DFT results

## MgRuGa (Pmmm, no. 47), ε_biax = +0.8% in the (100) plane
r²SCAN results
density of states within about 0.2 eV of the Fermi level: 0.607 states/eV per atom
mean Fermi velocity: 4.485 10⁵ m/s
energy relative to the unstrained cell: 1.283 meV/atom
mean in-plane stress, positive in tension: 1.066 GPa

## Ca2Ti2SnSiO10 (C2, no. 5), ε_biax = +0.75% in the (010) plane
r2SCAN+D3(BJ) results
volume: 12.4 Å³ per atom

## Na2SrMgBi2 (P-4m2, no. 115)
r²SCAN results
volume: 34.8 Å³ per atom

## Ra2ZnTeO6 (Fm-3m)
DFT-LDA results
shear modulus (Hill average): 49.22 GPa
Young's modulus (Hill average): 131.9 GPa
elastic constant C11: 161.0 GPa
elastic constant C12: 125.4 GPa
elastic constant C44: 94.39 GPa

## CdZn3SeTe3 (Pmm2), on the lattice of MgZn3SeTe3
r²SCAN results
lowest optical phonon at the zone centre (negative if imaginary): 44.42 cm⁻¹
mean electronic relative permittivity: 7.487
long-wavelength refractive index (mean over directions): 2.736

## BaGa3Al4 (P4/mmm)
GGA-PBEsol results
volume: 20.6 Å³ per atom

## HfTaNb (Imma, no. 74)
DFT-LDA results
volume: 18.8 Å³ per atom

## V2Ru3 (I4/mmm, no. 139)
AM05 results
remark: doubtful: it includes the strain energy of another functional's geometry
energy of formation: -0.14 eV per atom

## MgZn2Te3 (P3m1, no. 156)
HSE results
computed band gap: 2.25 eV

## Hf4S2Se5Te (P3m1, no. 156)
r2SCAN+D3(BJ) results
energy of formation: -1.56 eV per atom

## Na3InI3Cl3 (P1, no. 1)
GGA-PBEsol results
remark: doubtful
hole mass (harmonic mean over directions): 1.077 m_e

## Ca2Bi2O7 (C2/m, no. 12)
DFT-LDA results
volume: 16.9 Å³ per atom

## CaAl2Se3S (Ccc2, no. 37)
HISS results
computed band gap: 4.58 eV

## CsCl-type PdIn, +0.8% [110] uniaxial strain
SevenNet-l3i5 (machine-learned potential) results
volume: 18.1 Å³ per atom

## Ta2W2Ti (I4mm, no. 107)
HSE results
bulk modulus: 208 GPa

## Ga4AlPAs4 (R3m, no. 160), ε_biax = -1.5% in the (0001) plane
PET-OMat-S+D3(BJ) (machine-learned potential) results
remark: without LO-TO splitting
top optical phonon: 442 cm⁻¹

## Ca2NiPtGa (Imm2, no. 44), at 3 gigapascals
r²SCAN results
longest distance from Ca to its first shell of neighbours: 3.514 Å
change in volume: -3.637 %

## Cs2LiLuCl6 (Fm-3m, no. 225)
GGA-PBEsol results
remark: without LO-TO splitting
top optical phonon: 285 cm⁻¹

## Be2ZnHgS4 (P-42m, no. 111)
GGA-PBEsol results
mean electron mass: 0.20 electron masses

## SnPbSi2O8 (Cmmm)
GGA-PBEsol results
transverse speed of sound in a polycrystal: 3.959 km/s
elastic Debye temperature: 603.6 K

## BaPbI (R-3m, no. 166), +2% [11-20] uniaxial strain
MACE-MPA-0+D3(BJ) (machine-learned potential) results
remark: without LO-TO splitting
top optical phonon: 114 cm⁻¹

## ScIn2AlN4 (R-3m, no. 166)
SCAN results
computed smallest direct gap: 2.175 eV

## YAlF6 (Fm-3m, no. 225), at the lattice parameters of YGaF6
GGA-PBEsol results
lowest optical phonon at the zone centre (negative if imaginary): 85.27 cm⁻¹
mean electronic relative permittivity: 1.960
long-wavelength refractive index (mean over directions): 1.400
birefringence (extraordinary less ordinary index): 0.000

## Ga3AlN2As2 (Cm)
GGA-PBEsol results
lattice constant a: 13.50 Å
lattice constant b: 3.537 Å
lattice constant c: 6.146 Å
density: 5.261 g/cm³
mean distance to the nearest neighbour: 2.081 Å
β of the conventional cell: 117.0 °